rhombohedral perovskite lanthanum aluminate, Ti-on-Al substitution, in its lowest form at each charge / DD-r²SCAN (remark: rough, as the host's stress is far from linear; not checked against measurements) / d(E_T − E_V)/dp, +1/0 level: 22 meV/GPa / rate of change with pressure of E_C − E_T for the (+1/0) level: -30 meV/GPa